Computed values

| crystal | space group | theory | result |
|---|---|---|---|
| Cs5AsS4Br2 | Amm2 | r2SCAN+rVV10 | me* 1.60 m_e |
| Er2FeC4 | Ibam | r²SCAN | bulk modulus B0 161 GPa |